First-principles data

## orthorhombic In2HfSc [Cmmm]
r2SCAN results
net magnetization: 0.00 μB/atom

## tetragonal RhRb3Cl7 [P4/mbm]
r²SCAN+rVV10 results
net magnetization: 0.00 μB/atom

## trigonal RuPtSrO6 [P312]
r2SCAN results
net magnetization: 0.22 μB/atom

## monoclinic CrBaF7 [P2_1/c]
r²SCAN+U results
net magnetization: 0.22 μB/atom

## triclinic Ti3AlS6 [P-1]
r2SCAN results
net magnetization: 0.00 μB/atom

## trigonal VYKCl6 [P-31c]
r²SCAN+U+rVV10 results
net magnetization: 0.33 μB/atom

## Rb2USe2Br2 [I4/mmm]
r²SCAN+rVV10 results
net magnetization: 0.00 μB/atom

## CeI2F [P63/mmc]
r²SCAN+rVV10 results
net magnetization: 0.00 μB/atom